Simulation summary

Formula; Space group; Theory; Atomic volume [Å³/atom]
(H2O2)(Br2); P21/c, No. 14; r²SCAN+rVV10; 16.1